Calculated properties

- ordered Ga₀.₅Al₀.₅Sb (#115), Zr incorporated on the Al sublattice (Zr_Al), ordered structure, atoms exchanged with the bulk elements: HSE (remark: a hybrid suits this metal reservoir poorly; not checked against measurements) midgap formation energy 1.34 eV, thermodynamically stable charge state at E_F = E_VBM + E_g/2 1 e, defect formation energy ΔH_D,q (q = +1, E_F = E_V) 0.79 eV, defect formation energy ΔH_D,q (q = 0, E_F = E_V) 1.38 eV